DFT results

PBE predicts that a PtNi6(100) slab (C2/m, #12) (5.0 Å thick layer) (remark: doubtful: it includes the strain energy of another functional's geometry) has a surface energy of 2.80 J/m2.

r²SCAN predicts that the (010) surface of PtCu5 (Cmmm) (21.5 Å film) has a surface energy of 1.78 J/m2.

PET-MAD-S 1.6 (machine-learned potential) gives a Ga2AlSb3(010) slab (Imm2, #44) (13.0 Å thick layer) a surface energy of 0.55 J/m2.

LDA predicts that a Cu2HfP2(0001) slab (P-3m1, #164) (12.2 Å thick layer) (remark: doubtful: it includes the strain energy of another functional's geometry) has a surface energy of 0.82 J/m2.

r²SCAN predicts that an ordered CdS0.5Te0.5(11-20) slab (P3m1, #156) (4.3 Å thick layer) (remark: doubtful: it includes the strain energy of another functional's geometry) has a surface energy of 0.23 J/m2.

LDA gives the (001) surface plane of Ni (nickel) (3.5 Å thick layer) (remark: doubtful: it includes the strain energy of another functional's geometry) a surface energy of 2.89 J/m2. In the lab, Ni (Fm-3m) shows a mean surface energy of 1.9 J/m².

PBE gives a TiTaSi2(11-20) slab (P-6m2, #187) (7.3 Å thick layer) (remark: doubtful: it includes the strain energy of another functional's geometry) a surface energy of 2.00 J/m2.

MACE-MPA-0 (machine-learned potential) gives a PbSnSe2(11-20) slab (R-3m, #166) (4.3 Å thick layer) a surface energy of 0.13 J/m2.

MACE-MPA-0 (machine-learned potential) gives a Ta2WSi6(001) slab (C222, #21) (6.5 Å thick layer) a surface energy of 2.06 J/m2.

PET-MAD-S 1.6 (machine-learned potential) predicts that a SrCa2F6(10-10) slab (P-3m1, #164) (13.6 Å thick layer) has a surface energy of 0.85 J/m2.

revPBE predicts that an alpha-gallium sesquioxide(0001) slab (R-3c, #167) (9.0 Å thick layer) (remark: doubtful: it includes the strain energy of another functional's geometry) has a surface energy of 1.14 J/m2.

PET-OMAD-S+D3(BJ) (machine-learned potential) gives a Ga2BSbAs2(11-20) slab (P3m1, #156) (7.8 Å thick layer) a surface energy of 1.01 J/m2.